Simulation summary

a-ZrO$_{2}$/a-Al$_{2}$O$_{3}$ interface with a nearby oxygen vacancy, 0.1 Å into the amorphous Al2O3 from interface 1, at a site bonded to 2 Al + 1 Zr
functional: HISS
remark: one site in one model; includes a wider rearrangement of the stack; not converged with the cell's size; a lower structure may be missing; the same calculation in HSE06 missed its lab check
transition level above valence band of amorphous ZrO2 (+2/0): 4.74 eV